First-principles data

r²SCAN on HSE06 geometries gives a F_O-Sr_Hf pair in baddeleyite-type hafnium oxide (charge 0, spin 1/2, on the O site with 3 Hf at a mean 2.08 Å, about C1 symmetry, nucleus: Sr with 1 F at 2.30 Å and 6 O at 2.31 to 2.47 Å, part of the defect, 2.37 Å from the atom with the most spin) (remark: this charge is never the stable one; the sign means little, as η is near 1) a quadrupole coupling eQVzz/h of ⁸⁷Sr of -70.1 MHz.

PBEsol on HSE06 geometries predicts that Sr on Ga's site in wurtzite GaN (P63mc) (charge 0, spin 1/2, about Cs symmetry, nucleus: Sr with 5 N at 2.31 to 3.05 Å, part of the defect, 2.32 Å from the atom with the most spin) has a quadrupole coupling eQVzz/h of ⁸⁷Sr of 46.3 MHz and a net spin on the atom (in its Voronoi cell) of 0.045 electrons.